Te substituting for Se (next to 2 Mo and 1 Sn) in a sheet of SnMoSe4 (1 in 24) was studied in r2SCAN+SOC (remark: doubtful: it includes the strain energy of another functional's geometry), where its substitution energy equals 0.45 eV.
Within r2SCAN meta-GGA, AlGaP2(001) surface (space group P21/m) (19.3 Å film) is found to have a CBM depth below vacuum of 3.87 eV.
Within HISS, CoLiNa2H6(11-20) surface (space group P-3m1) (10.0 Å film) is found to have a calculated lowest direct band-gap energy E_dir of 4.618 eV.
A neutral missing Bi atom (v_Bi) (next to 6 Au and 1 Ge) in Au4GeBi2 (space group P21/m) (28-atom cell) was studied in GGA-PBEsol, where its average nearest-neighbor outward relaxation at the defect site equals -0.037 Å and its displacement d_max of the most displaced host atom equals 0.309 Å.